According to vdW-DF-cx, SiSeS in No. 14 has a formation energy from the elements of -0.53 eV atom⁻¹.
At the r2SCAN level, Sc3Ge2Se3 in No. 139 shows a theoretical density of 5.20 g/cm³, an energy relative to the most stable decomposition products of 45 meV per atom, an atomisation energy per atom of 4.86 eV atom⁻¹ and a D(EF) of 0.31 per eV per atom.